compound & symmetry & system & functional & bulk modulus K [GPa] \\
\hline
Pd3Se4 & Fd-3m & on the lattice of Mn3Se4 & PET-OMat-S (machine-learned potential) & 68 \\